Calculated properties

Crystal  Symmetry  System  Theory  Remark  Result
PF<sub>3</sub> overlayer on Ru(0001)  -  periodic surface cell of 1.02 square nanometres  rev-vdW-DF2  -  electron work function at a surface coverage of 6.9 nm⁻² 5.76 eV; layer-averaged Bader charge of the adsorbates at a surface density of 6.9 nm⁻² -0.06 e
fourth transition state in the aqueous cleavage of the Si-N bond of SiH(NH2)2-NHSiH3 (a cluster model of hydrogen-rich nitride or polysilazane) by acid hydrolysis with H3O⁺  -  3 further explicit waters, etchant at 1 mol/L, associative path; at this point: Si-O forms  ωB97M-V/SMD//B3LYP-D4  -  Wiberg index of the scissile Si–N bond to the leaving group 0.70; q<sub>IAO</sub>(central Si) 1.52 e; leaving N atom charge (IAO) -1.17 e; Si-O Wiberg bond order (forming bond) 0.14
the reaction Al(CH3)Cl* → Al(CH3)* + Cl* on Al-terminated RuAl(100)  -  -  RPBE//rev-vdW-DF2  this method puts whole depositions too far uphill  Δ<sub>r</sub>E for separately adsorbed species 0.42 eV
a-TiO<sub>2</sub> with an OH site density of 4.1 sites/nm²  -  HfCl4 adsorbed, 1.46 nm² periodic slab model  rev-vdW-DF2//r2SCAN+rVV10  not checked against measurements; one patch of a glass that a learned potential made  adsorption energy for molecular (undissociated) adsorption, negative if favourable -1.74 eV
3C-carborundum  F-43m, no. 216  antisite C on the Si sublattice (C<sub>Si</sub>), 3C polytype, 0 charge state, T<sub>d</sub> symmetry  r²SCAN  -  average C–C bond length over 4 bonds to the defect C 1.682 Å; total spin moment m<sub>spin</sub> 0 μB
Ag(100) substrate with a pseudomorphic Ru coating  -  -  GGA-PBEsol  the same calculation in r2SCAN+rVV10 missed its lab check on wetting  energy cost per film atom of growing monolayer 1 from strain-free bulk metal (negative when wetting is favoured) 2.32 eV; ΔE per atom for adding monolayer 2 from unstrained bulk metal -0.46 eV; ΔE per atom for adding monolayer 3 from unstrained bulk metal 0.83 eV; formation energy of the first monolayer per unit area, from the bulk metal and the bare substrate 4.52 J m⁻²; cohesive energy per atom of the first monolayer on the substrate, including film–substrate bonding, vs. free atoms (positive = bound) 5.45 eV; ΔE<sub>bury</sub> per atom (first ML beneath one substrate layer) -0.70 eV
an N dangling bond (backed by three Ga) near the interface of Al2O3 on GaN(0001)  -  1.0 Å into the GaN from interface 2, the N face, (000-1), of GaN against Al2O3, total charge 0, reaction: N• + H2 → N-H + H  RPBE  one path at one site in one model; no saddle lies above both ends; not checked against measurements  reverse barrier 0.48 eV
In-Ga-Zn oxide (amorphous, 2:1:2 metal atomic ratio)  -  Zn atom (neighbours O at 1.95, 1.98, 2.04 and 2.09 Å; nearest metal Zn at 2.92 Å; 3.44 Å from the defect) at an O vacancy holding one H (charge 0; as H on metal; the missing O was bonded to 1 In, 1 Ga and 1 Zn; nearest metals Ga at 1.8 Å, Zn at 1.9 Å, In at 2.7 Å, Zn at 3.0 Å and Zn at 3.3 Å)  LAK on r2SCAN geometries  a learned potential made the glass; it may ionize in a larger cell; this form is never the stable one in HSE06  s-channel spin population in the atom's projector augmented-wave sphere 0.004 electrons; p contribution to the atom's net spin in its projector augmented-wave (PAW) sphere 0.002 electrons; d-orbital spin population in the atom's PAW sphere 0.003 electrons
gas-phase ion-pair formation e⁻ + tfac → CH3C(O)CHCCF3⁺ (as loosely held pieces) + O⁻ + e⁻  -  parent molecule: the neutral radical of the trifluoroacetylacetonato ligand  B2GP-PLYP-D3(BJ)//ωB97X-D3(BJ)  not checked against measurements  thermodynamic threshold (T = 0 K) 11.33 eV
a-SiO<sub>2</sub> with an OH site density of 4.1 sites/nm²  -  (cyclopentadienyl)tris(dimethylamido)hafnium adsorbed on a full inhibitor layer of butylphosphonic acid (bound by BuPO3H2 + OH* → PC4H10O3* + H2O; 3.4 per nm²), less one molecule per cell,, 1.45 nm² periodic slab model  ωB97M-V//r2SCAN+rVV10  not checked against measurements; one patch of a glass that a learned potential made; the slab has a lower form  adsorption energy for molecular (undissociated) adsorption, negative if favourable -1.21 eV
monolayer SnS in the SnS-type structure  -  at +2% strain along the armchair axis with the other axis held, in a form with the cell's two metals shifted opposite ways, on the polar form's lattice  r²SCAN  not checked against measurements  energy referenced to the polar state 111.02 meV per 4-atom cell
F-containing a-HfO<sub>2</sub> with 1.7 HF/nm² adsorbed (rearranged structure)  -  in-plane supercell area: 1.20 nm2  r2SCAN+rVV10  a rebuilt layer, which a real surface needn't reach; one patch of a glass that a learned potential made  mean atoms-in-molecules (AIM) charge by Bader partitioning for added H with O coordination number 1 0.65 e; d(H-O), mean for added H bonded to 1 O 0.978 Å
monoclinic ZrO2  P21/c  Cr on Zr's site, net spin 1 μB at charge +1 and 2 μB at charge 0  HISS  such values missed their lab check  luminescence band width at 0 K for capture of an electron by the defect with charge +1 0.60 eV
thermal ALD of TiSi2 on Si-terminated C54-TiSi2(111) from TiI4, then SiH4  -  doses: 10 Pa for 2 s then 100 Pa for 10 s, with 5 s purges  a mean-field microkinetic model on rev-vdW-DF2 (worse than guessing on published processes)  this model missed its lab check; some by-products' volatility is assumed; saturation is unsure, as dense layers rebuild the surface; no growth of TiSi2; that may be false, as this functional puts deposition too far uphill  net Si loading per cycle at T = 100 °C 0.00 atoms/nm²; net Ti loading per cycle at T = 100 °C 0.00 atoms/nm²; net Si loading per cycle at T = 200 °C 0.00 atoms/nm²; net Ti loading per cycle at T = 200 °C 0.00 atoms/nm²; net Si loading per cycle at T = 300 °C 0.050 atoms/nm²; net Ti loading per cycle at T = 300 °C 0.025 atoms/nm²
a-Al<sub>2</sub>O<sub>3</sub>/a-SiO<sub>2</sub> stack  -  Si atom (bonded to 3 O at 1.61 to 1.72 Å; 1.4 Å from the defect's centre; 6.5 Å into the amorphous SiO2 from the interface) at an O vacancy (charge 0; 5.9 Å into the amorphous SiO2 from the interface) in a stack  r2SCAN ΔSCF on HSE06 geometries  atoms' shifts narrowly missed their lab check; one small model of the interface; the frozen core made Si's shifts 12% too large in test molecules  Si 2p chemical shift from the average binding energy in the bulk-like region of the amorphous SiO<sub>2</sub> in the absence of the defect -0.55 eV
gas-phase reaction HfCpEt3 → HfCpHEt2 + C2H4  -  -  ωB97M(2)//ωB97M-V  not checked against measurements; the saddle lies below the separated products  enthalpy of activation, ΔH‡, at T = 298 K for one step 105.9 kJ/mol